Computed values

intermetallic Mg₄GaPb (Fd-3m, no. 227) was studied in MACE-MPA-0 (machine-learned potential), where its polycrystalline shear wave velocity equals 2.118 km s⁻¹ and its elastic Debye temperature θ_D equals 240.6 K.
sodium yttrium bismuth oxide (Na₂YBiO₄) (P2/m, no. 10) was studied in DFT-PBEsol, where its polycrystalline shear wave velocity equals 2.817 km s⁻¹ and its elastic Debye temperature θ_D equals 383.8 K.
cobalt palladium zirconium silicide (CoPdZrSi₂) (C2, no. 5) was studied in PET-OMat-S (machine-learned potential), where its polycrystalline shear wave velocity equals 3.141 km s⁻¹ and its elastic Debye temperature θ_D equals 426.3 K.
Ca₄BiTe₂Br (Cmme, no. 67) was studied in PET-OMat-S+D3(BJ) (machine-learned potential), where its polycrystalline shear wave velocity equals 2.202 km s⁻¹ and its elastic Debye temperature θ_D equals 231.6 K.
Within DFT-PBEsol, manganese phosphide (Mn₅P₃) (I4/mcm, no. 140) is found to have a polycrystalline shear wave velocity of 2.988 km s⁻¹ and an elastic Debye temperature θ_D of 449.3 K.
intermetallic Ti₅Fe₄Rh (P4/mmm, no. 123) was studied in DFT-r2SCAN (remark: doubtful), where its polycrystalline shear wave velocity equals 3.187 km s⁻¹ and its elastic Debye temperature θ_D equals 434.3 K.
CaCd2S3 (C2/m) (on the lattice of CaMg2S3) was studied in DFT-r2SCAN, where its polycrystalline shear wave velocity equals 2.945 km s⁻¹ and its elastic Debye temperature θ_D equals 365.2 K.
intermetallic Fe₄Co₅ (I4/mmm, no. 139) was studied in DFT-r2SCAN, where its polycrystalline shear wave velocity equals 3.630 km s⁻¹ and its elastic Debye temperature θ_D equals 534.5 K.
Zn₂SnPbAs₂Sb₂ (Ama2, no. 40) was studied in PET-OMAD-S (machine-learned potential), where its polycrystalline shear wave velocity equals 1.796 km s⁻¹ and its elastic Debye temperature θ_D equals 196.0 K.
Within DFT-r2SCAN, barium iron nickel phosphide (BaFeNiP₂) (F222, no. 22) is found to have a polycrystalline shear wave velocity of 2.865 km s⁻¹ and an elastic Debye temperature θ_D of 357.1 K.
Within PET-OMAD-S (machine-learned potential), intermetallic Sr₃Au₂Sn₃Pb (P1, no. 1) (P1-type order, 50% pairs of dissimilar atoms) is found to have a polycrystalline shear wave velocity of 1.637 km s⁻¹ and an elastic Debye temperature θ_D of 178.7 K.
Within PET-OMAD-S (machine-learned potential), Cs2H2SSe (P-1) (P-1 order with 100% unlike pairs) is found to have a polycrystalline shear wave velocity of 1.183 km s⁻¹ and an elastic Debye temperature θ_D of 125.6 K.
Within PET-OMat-S (machine-learned potential), MgLi₂SiS₄ (Aem2, no. 39) is found to have a polycrystalline shear wave velocity of 2.673 km s⁻¹ and an elastic Debye temperature θ_D of 322.3 K.
ZrCoNiCu (Pmmm) was studied in DFT-HSE06, where its polycrystalline shear wave velocity equals 3.035 km s⁻¹ and its elastic Debye temperature θ_D equals 429.3 K.
Ag₂HgSiSeTe₃ (Cm, no. 8) was studied in DFT-r2SCAN, where its polycrystalline shear wave velocity equals 1.351 km s⁻¹ and its elastic Debye temperature θ_D equals 145.5 K.
NbMoWPt2Si6 (P1) (P1 order with 100% unlike pairs) was studied in PET-MAD-S 1.6 (machine-learned potential), where its polycrystalline shear wave velocity equals 2.853 km s⁻¹ and its elastic Debye temperature θ_D equals 389.5 K.